First-principles data

| Formula | Symmetry | System | Theory | Remark | Result |
|---|---|---|---|---|---|
| In2TiO5 | Pnma | Ti_In, Wyckoff 4c, x = 0.17, y = 0.25, z = 0.74 | DD-RSH-CAM | further charges may be stable | (+/0) defect level above the top of the valence band 3.56 eV; donor ionization energy (+/0) 0.95 eV |
| Ca5P8 | C2/m | C on P's site, site 4i at 0.45 0 0.34 | HSE06 hybrid DFT | further charges may be stable | (+/-) defect level above the top of the valence band 0.84 eV; (+/-) defect level below the bottom of the conduction band 1.04 eV |
| AgCu2TaSe4 | P-42m | V_Se | HSE06 hybrid DFT | - | (+/0) defect level above the top of the valence band 0.05 eV; donor ionization energy (+/0) 2.27 eV; acceptor ionization energy (0/-) 2.14 eV; (0/-) defect level below the bottom of the conduction band 0.17 eV |
| Zn2TeSe | I-42d | F_Te | HSE06 hybrid DFT | - | (+/-) defect level above the top of the valence band 1.64 eV; (+/-) defect level below the bottom of the conduction band 0.65 eV |
| Hg2GeSiAs4 | I-4 | P_Si | r2SCAN+rVV10 with HSE06 band edges | - | (+/0) defect level above the top of the valence band 0.09 eV; donor ionization energy (+/0) 0.00 eV |
| AgZnVO4 | I-4 | Mo_V | r2SCAN with HSE06 band edges | further charges may be stable | (+/0) defect level above the top of the valence band 2.85 eV; donor ionization energy (+/0) 0.92 eV |
| Bi3In4S10 | P-1 | Cl on S's site, site 2i at 0.38 0.46 0.67 | HSE06 hybrid DFT | further charges may be stable | (+/0) defect level above the top of the valence band 1.58 eV; donor ionization energy (+/0) 0.00 eV |
| Bi3ScO6 | R-3 | O vacancy, site 18f at 0.05 0.2 0.39 | DD-RSH-CAM | further charges may be stable | (2+/0) defect level above the top of the valence band 2.53 eV; (2+/0) defect level below the bottom of the conduction band 1.54 eV |